Computed values

DFT (r2SCAN) predicts that rhombohedral BaGa₂As₂O₇ [R32] has a largest longitudinal e of 0.22 C/m², a largest longitudinal d of 3.6 pC/N, a largest shear d of 7.2 pC/N, a size of hydrostatic d of 0.0 pC/N, a largest longitudinal g of 33.4 mV m/N and a largest thickness coupling k2 of 0.4 %.